DFT results

cubic Rh7Co (Fm-3m, No. 225) by r2SCAN (remark: not the ground state) -> density of states within about 0.2 eV of the Fermi energy 1.114 states/eV per atom, spin polarization P close to the Fermi level -8.13 %, highest spin magnetic moment among all atomic sites 2.326 Bohr magnetons
cubic Lu3Zr (Pm-3m, No. 221) by rev-vdW-DF2 -> density of states within about 0.2 eV of the Fermi energy 1.325 states/eV per atom
hexagonal SrPdIn (P-6m2, No. 187) by PBEsol -> density of states within about 0.2 eV of the Fermi energy 0.669 states/eV per atom, average electron speed at the Fermi level 5.487 10⁵ m/s, Hill-averaged shear modulus G_H 9.17 GPa, Hill-averaged Young's modulus 25.87 GPa, c11 87.78 GPa, c12 82.97 GPa
orthorhombic Hg4SSe3 (Pmmm, No. 47) by LDA (remark: doubtful) -> density of states within about 0.2 eV of the Fermi energy 0.451 states/eV per atom